DFT results

compound	symmetry	case	method	remark	theoretical E$_{gap}$ [eV]	lab value
BiTlF$_{6}$	R$\bar{3}$, rhombohedral	-	DFT-r2SCAN	doubtful: it relaxed to a cell whose proportions differ from the given one's by over 8%	3.0	-
ScPdAgZn	Imm2, orthorhombic	-	HSE12s	-	0.0	-
B19 WIr	Pmma, orthorhombic	-2.25% biaxial strain in the (010) plane	HSE12+SOC	-	0.0	-
Pb6SiO8	F-43m	-	DFT (LDA)	-	1.9	-
Y$_{2}$MoNbSi$_{2}$	P$\bar{4}$m2, tetragonal	-	DFT-r2SCAN	-	0.0	-
ordered BeTe$_{0.75}$Se$_{0.25}$	Amm2, orthorhombic	+2% biaxial strain in the (010) plane	HISS	-	2.7	-
LiAgSr$_{2}$As$_{2}$	P$\bar{4}$m2, tetragonal	-	PBE0	-	1.4	-
ScTi$_{2}$Si$_{2}$	P4/mbm, tetragonal	-	r²SCAN+SOC	-	0.0	-
BaCaSbF	P4/nmm, tetragonal	-	DFT-HSE06	-	1.7	-
SiSeS	P2/m, monoclinic	-	DFT (LDA)	-	0.4	-
HgSb2Se2Cl2	C2/m	+2.4% biaxial strain in the (001) plane, other dimensions held	DFT-HSE06	-	1.5	-
AlFeO$_{3}$	Amm2, orthorhombic	-	DFT-HSE06	not the ground state; doubtful	2.2	-
AlB2P3	P3m1	-1.5% uniaxial strain along [0001]	DFT-HSE06	-	1.0	-
Mg$_{2}$V$_{3}$O$_{8}$	P6$_{3}$mc, hexagonal	-	HISS	doubtful: the cells may differ in a second way, such as a distortion that only some of them made, so their differences needn't come from the stated change	3.6	-
Sn$_{3}$Ge$_{2}$C	I$\bar{4}$m2, tetragonal	+2% uniaxial strain along [001], other dimensions held	HSE12s	-	0.0	-
wurtzite ZnO	P63mc	-	DD-r²SCANH	-	2.8	band gap 3.35 eV (hexagonal)